Cu2CrSe4 (I-42m), two-dimensional structure, 2 layers by HLE17 → ionization energy 6.5 eV
Ag2WSe4 (I-42m), two-dimensional structure, 2 layers by r²SCAN+rVV10 → ionization energy 5.4 eV
ordered PtS0.5Se1.5 (Pm), two-dimensional structure, 2 layers by DFT (LDA) (remark: doubtful) → ionization energy 5.5 eV
Cr2Se2ClI (Pmm2), sheet, 1 layer by MS-B86bl (remark: doubtful) → ionization energy 6.1 eV
HRhS2, two-dimensional structure by LAK → ionization energy 5.8 eV
KLi2AcBi2 (P-3m1), (11-20) surface, 7.3 Å film by HSEsol → ionization energy 3.8 eV
ordered In0.75Ga0.25Se0.75S0.25, two-dimensional structure by r²SCAN+rVV10 (remark: doubtful) → ionization energy 6.3 eV
Hg4ZnSe2Te3 (R3m), (11-20) surface, 8.9 Å film by DFT (r2SCAN) → ionization energy 5.3 eV
La2NSeF (C2/m), (010) surface, 8.1 Å film by DFT (r2SCAN) → ionization energy 4.0 eV
trigonal Li2ZrF6, (11-20) surface, 10.0 Å film by hybrid DFT (HSE06) → ionization energy 9.7 eV
ordered Cd0.2Zn0.8Se0.2Te0.8 (Imm2), (100) surface, 4.3 Å film by hybrid DFT (HSE06) → ionization energy 6.0 eV
monoclinic AlNbO4, (110) surface, 7.2 Å film by hybrid DFT (HSE06) → ionization energy 8.2 eV